Computed values

crystal  symmetry  system  method  result
VBr3  P-1, triclinic  bands: r2scan, kelvin: 600  r²SCAN+DMFT on the frontier bands at 600 K, paramagnetic  PM-phase bandgap Eg with the frontier bands treated in DMFT 1.9 eV; long-lived local moment along one axis from paramagnetic DMFT on the frontier bands 2 Bohr magnetons; instantaneous m_loc along one axis (DMFT, frontier bands) 2 Bohr magnetons
Y2TcS4  Cmc21, orthorhombic  bands: r2scan, kelvin: 600  r²SCAN+DMFT on the frontier bands at 600 K, paramagnetic  PM-phase bandgap Eg with the frontier bands treated in DMFT 0.0 eV; long-lived local moment along one axis from paramagnetic DMFT on the frontier bands 0.7 Bohr magnetons; instantaneous m_loc along one axis (DMFT, frontier bands) 1.02 Bohr magnetons
VIBr2  Cmcm  kelvin: 1200  PBEsol+DMFT on the frontier bands at 1200 K, paramagnetic  PM-phase bandgap Eg with the frontier bands treated in DMFT 0.8 eV; long-lived local moment along one axis from paramagnetic DMFT on the frontier bands 1.9 Bohr magnetons; instantaneous m_loc along one axis (DMFT, frontier bands) 1.95 Bohr magnetons
Mg2ScRuO6  P-1  bands: r2scan, kelvin: 600  r²SCAN+DMFT on the frontier bands at 600 K, paramagnetic  PM-phase bandgap Eg with the frontier bands treated in DMFT 3.2 eV; long-lived local moment along one axis from paramagnetic DMFT on the frontier bands 3 Bohr magnetons; instantaneous m_loc along one axis (DMFT, frontier bands) 2.99 Bohr magnetons
O3-NaTiO2  -  bands: r2scan, kelvin: 600  r²SCAN+DMFT on the frontier bands at 600 K, paramagnetic  PM-phase bandgap Eg with the frontier bands treated in DMFT 1.2 eV; long-lived local moment along one axis from paramagnetic DMFT on the frontier bands 1 Bohr magnetons